CaSn(AsO4)2 (C2/m) was studied in DFT (r2SCAN), where its formation enthalpy equals -1.9 eV/atom.
Within r²SCAN+U, Ba2GdCu3O6 (P4/mmm) is found to have a formation enthalpy of -2.2 eV/atom.
K₂PtC₂ (P3̄m1) was studied in hybrid DFT (HSE06), where its formation enthalpy equals -0.1 eV/atom.
Within DFT (r2SCAN), K₂CuTaSe₄ (Fddd) is found to have a formation enthalpy of -1.1 eV/atom.